First-principles data

Q: What does r2SCAN+D4 give for NbSe2Br2 (C2/m)?
A: The net moment is 0.00 μB/atom.

Q: What does r2SCAN meta-GGA give for CaNi10Zn19 (P-1)?
A: The net moment is 0.00 μB/atom.